{"compound": "amorphous InGaZnO4 with a low mass density of 5.53 g cm⁻³", "system": "Ga atom (bonded to 4 O at 1.80 to 1.87 Å), pristine structure from quench run 4", "method": "HSE06 on r2SCAN geometries", "remark": "such values missed their lab check; a learned potential made the glass; the sign means little, as η is near 1", "⁷¹Ga quadrupolar coupling constant C_Q [MHz]": -18.3}